- HgZn4S5 in I-4, neutral S vacancy (next to 1 Hg and 3 Zn), 30-atom cell: HSE06 hybrid DFT calculated maximum gap around the Fermi energy 3.037 eV, calculated electronic gap between occupied and empty levels 3.037 eV
- In4Al3P2As5 in P1, neutral As-on-Al antisite (next to 4 As), 28-atom cell: DD-RSH-CAM calculated maximum gap around the Fermi energy 0.480 eV, calculated electronic gap between occupied and empty levels 0.480 eV
- Ga5InP6 in Pmm2, Cd_Ga (site 3 of 3), 1 in 10: DFT (PBEsol) calculated maximum gap around the Fermi energy 0.951 eV, calculated electronic gap between occupied and empty levels 0.000 eV
- MnO in R-3m, V_O^{×}, under -3.6% of biaxial strain in the (0001) plane, 28-atom cell: r2SCAN meta-GGA calculated maximum gap around the Fermi energy 1.238 eV, calculated electronic gap between occupied and empty levels 1.238 eV [lab value: undoped MnO (Fm-3m): band gap = 3.7 eV]
- GaPOS3 in P1, V_Ga^{×}, 36-atom cell: DD-PBE0 calculated maximum gap around the Fermi energy 2.083 eV, calculated electronic gap between occupied and empty levels 2.083 eV, total spin magnetic moment of the cell 1 μ_B, maximum local spin moment 0.347 μ_B
- AcFBrI, sheet: HSE06 hybrid DFT calculated maximum gap around the Fermi energy 4.710 eV, calculated electronic gap between occupied and empty levels 4.710 eV
- SnZnCu2S4 in P-42c: GW (G0W0 from HSE06) calculated maximum gap around the Fermi energy 1.048 eV, calculated electronic gap between occupied and empty levels 1.048 eV
- ordered Rb0.75K0.25H in Pm-3m, V_K^{×}, 32-atom cell: DD-r²SCANH calculated maximum gap around the Fermi energy 4.583 eV, calculated electronic gap between occupied and empty levels 0.000 eV, maximum local spin moment 0.061 μ_B
- W3La2O12 in C2/c: N12 calculated maximum gap around the Fermi energy 3.841 eV, calculated electronic gap between occupied and empty levels 3.841 eV
- In4Ga2PAs5 in Pm, neutral In-on-Ga antisite (site 1 of 2), 24-atom cell: MN15 calculated maximum gap around the Fermi energy 1.850 eV, calculated electronic gap between occupied and empty levels 1.850 eV
- In5GaP3As3 in Pmm2: HISS calculated maximum gap around the Fermi energy 1.345 eV, calculated electronic gap between occupied and empty levels 1.345 eV
- In2AgSbTe2 in Cm: HSE06 hybrid DFT calculated maximum gap around the Fermi energy 0.437 eV, calculated electronic gap between occupied and empty levels 0.437 eV